PBE+U predicts that rhombohedral Li<sub>3</sub>Ag<sub>2</sub>CrF<sub>8</sub> in R-3m has a formation energy per atom of -2.56 eV per atom. MACE-MPA-0 (machine-learned potential) gives tetragonal SrLaFe<sub>2</sub>O<sub>6</sub> in P4/mmm (uniaxial strain ∥ [001]: +2%) a volume of 12.3 Å³/atom.